Calculated properties

PBEsol run on BaSr2CaS4 [Cmmm] finished: polycrystalline longitudinal elastic wave velocity vl = 5.082 km/s, transverse wave speed cT in a polycrystalline solid = 2.958 km/s, elastic-constant Debye temperature TD = 326.9 K